First-principles data

| crystal | space group | case | theory | remark | result |
|---|---|---|---|---|---|
| polar orthorhombic (Pca21) ZrO2 with Ti on 6.25% of the cation sites | - | (111) film at -3% biaxial strain, one quasi-random Zr30Ti2O64 cell, uniform polarization reversal with oxygen crossing the cation planes, through Pbcm | r²SCAN+rVV10 | this method missed its lab check; real films switch at far lower fields | intrinsic Ec from the steepest slope of the path (forward) 11.0 MV/cm; homogeneous-switching coercive field from the path's steepest slope, backward 10.4 MV/cm |
| gaseous Mo(SiMe3)F5 | - | name: pentafluoro(trimethylsilyl)molybdenum | B2GP-PLYP-D3(BJ)//ωB97X-D3(BJ) | not checked against measurements; lacks the spin-orbit correction | VDE (anion optimizes to a loose complex of fragments) 3.40 eV |
| methylated amorphous SiO2 (a model of SiOCH), with 2.8 Si-CH3 and 1.4 OH per nm² | - | tricarbonyl(trimethylenemethane)ruthenium adsorbed on a full inhibitor layer of butylphosphonic acid (bound by BuPO3H2 + OH* → PC4H10O3* + H2O; 0.7 per nm²), 1.45 nm² cell, gas at 10 Pa | transition-state theory on ωB97M-V//r²SCAN+rVV10 | not checked against measurements; one patch of a glass that a learned potential made; the slab may have a lower form; with estimated vibrations | log₁₀ of the equilibrium fractional surface coverage of the undissociated molecule at 250 °C, reactions excluded -8.2 |
| abstraction reaction NbBr5 + H → NbBr4 + HBr in the gas phase | - | - | PBE0-D3(BJ)//ωB97X-D3(BJ) | the same calculation in ωB97M-V missed its lab check on activation energies | enthalpy of the doublet transition state relative to the separated reactants at 298 K -5.6 kJ mol⁻¹ |
| He–Ca pair (neutral atoms, isolated) | - | lowest electronic state found, relative to the separate atoms | scalar-relativistic ωB97M-V | not checked against measurements | energy relative to the separated atoms at R = 0.05 Å 8188.2 eV; energy relative to the separated atoms at R = 0.07 Å 5229.6 eV; energy relative to the separated atoms at R = 0.1 Å 3121.4 eV; energy relative to the separated atoms at R = 0.125 Å 2210.3 eV; energy relative to the separated atoms at R = 0.15 Å 1649.4 eV; energy relative to the separated atoms at R = 0.2 Å 1019.3 eV |
| polar Pca2₁ phase of HfO2 with 18.8 cat.% Y and compensating vacancies on 4.69% of O sites | - | stress-free, one quasi-random Hf26Y6O61 cell | r²SCAN+rVV10 | not checked against measurements; the polar phase is strongly distorted | ⟨ε∞⟩ 4.54 |
| water-induced Ga–N bond scission in aqueous GaCl2(H2O)-NH2 (a molecular model of GaN) | - | 3 further explicit waters, in pure water, hydrolysis | r²SCAN-D4/SMD//B3LYP-D4 | this method missed its lab check; the metal has fewer neighbors than in many solids, so may react far more easily than its film; the metal may hold too few waters; ωB97M-V's barriers on metals are below measured ones | maximum Gibbs energy rise from the reactants or any minimum to a later transition state at 25 °C 45.2 kJ mol⁻¹; log10 of the pseudo-first-order Eyring rate constant per bond in s⁻¹ at 25 °C in pure water 4.9 |
| β-Mo2N(001) surface reaction Mo(NH)F6(ad) + H(ad) → Mo(NH)F5(ad) + HF(ad) (Mo/N termination) | - | - | r²SCAN+rVV10//rev-vdW-DF2 | the same calculation in rev-vdW-DF2 missed its lab check; may include the slab's own magnetism; only an estimate, as no saddle converged | Ea relative to separately adsorbed reactants 1.27 eV |
| monoclinic gallium(III) oxide | - | sodium atom occupying a gallium lattice site (NaGa), octahedral Ga site, charge -2, no free-carrier scattering, 1e20 defects/cm³ | HSE06 (partly with r²SCAN force constants) + T-matrix and Boltzmann transport | the same calculation in r2SCAN missed its lab check on dopants that give free carriers; the defect's scattering is probably a little low | defect contribution to the mean phonon scattering rate at 1.5 THz 1.3 ns⁻¹; defect contribution to the mean phonon scattering rate at 2 THz 4.7 ns⁻¹; defect contribution to the mean phonon scattering rate at 3 THz 23 ns⁻¹; defect contribution to the mean phonon scattering rate at 4 THz 58 ns⁻¹; defect contribution to the mean phonon scattering rate at 6 THz 91 ns⁻¹ |
| diamond cubic Si | Fd-3m | interstitial Be, in its lowest form at each charge | r2SCAN | - | charge-state +1 relaxation volume, Fermi level pinned to the valence band edge 4.9 Å^3; trace of the relaxation volume tensor for q = +1, EF at the CBM 2.0 Å^3; strain derivative of the defect formation energy, dE_f/dε, for biaxial tension in the (001) plane, q = +1, EF at the VBM -37 meV/%; dE_f/dε for uniaxial stress ∥ [110] (ε > 0 in tension, q = +1, EF = E_VBM, min. over orientations) -48 meV/%; max. dE_f/dε over orientations (uniaxial stress ∥ [110], tensile ε > 0, q = +1, EF = E_VBM) 13 meV/% |
| the aqueous cleavage of the Si-O bond of Si(OH)2-O in the ring Si(OH)2O(SiH2O)2 (a cluster model of strained SiO2) by water | - | 3 further explicit waters, in pure water, associative path | ωB97M-V/C-PCM//B3LYP-D4 | this method missed its lab check; the change with temperature is unreliable | log10 of the pseudo-first-order Eyring rate constant per bond in s⁻¹ at 80 °C in pure water -1.8; log10 of the pseudo-first-order Eyring rate constant per bond in s⁻¹ at 160 °C in pure water -0.9 |
| the aqueous oxidation of the Ge-Si bond of GeHF2-SiH3 (a cluster model of SiGe) by peracetic acid | - | 3 further explicit waters, etchant at 1 mol/L, multistep oxidation | r²SCAN-D4/SMD//B3LYP-D4 | this method missed its lab check; ωB97M-V's barriers for Ge and SiGe are far above those from measured etch rates | maximum Gibbs energy rise from the reactants or any minimum to a later transition state at 25 °C 59.2 kJ mol⁻¹; base-10 logarithm of the per-bond Eyring rate in s⁻¹ at 25 °C and an etchant concentration of 1 mol L⁻¹ 2.4 |